Computed values

## Ni₂Mo [P6/mmm, No. 191]
PBEsol results
electronic DOS in a window of about ±0.4 eV centered on the Fermi energy: 1.128 states/eV per atom

## RhCoAl2 [Fm-3m], neutral Rh vacancy, 32-atom cell, from the pure elements
r²SCAN results
formation energy: 2.37 eV